DFT results

| compound | system | method | initial length of the O–Si bond to the surface [angstrom] | mean O–H bond distance within the group prior to the kick [angstrom] | total QTAIM charge of the group prior to recoil [e] | atoms-in-molecules (AIM) charge on the kicked O before the impulse [e] | mean Bader charge on the bonded Si neighbors before the kick [e] |
|---|---|---|---|---|---|---|---|
| α-quartz SiO2(0001) with 9.7 geminal silanols per nm² after addition of 4.2 HCl per nm² | recoil ejection of H2O from the surface, surface-normal impulse toward the vacuum on all of H2O, linked to the slab by 1 O–Si bond, its O located 3.30 Å below the uppermost atom, 1.44 nm² cell at 0 K | r2SCAN | 1.69 | 1.04 | -0.11 | -1.48 | 3.23 |